At the PET-OMat-S (machine-learned potential) level, dirubidium manganese tetrafluoride (I4/mmm) (under biaxial strain of -0.75% in the (001) plane) shows a strain energy of 0.493 meV per atom and an average in-plane stress (σxx + σyy)/2 (tensile > 0) of -0.574 GPa.
According to CHGNet 0.3.0 (machine-learned potential), Si3Ge5 (P-43m) (-0.5% biaxial strain in the (001) plane) has a cell volume per atom of 23 Å³ per atom.
According to DFT (PBEsol), mu-Nb7Co6 (uniaxially strained by -0.5% along [0001]) has an average transverse strain of 0.155 %.
According to PET-OMAD-S (machine-learned potential), ScInO2Se (P2/m) (P = 10 GPa) has a cell volume per atom of 15 Å³ per atom.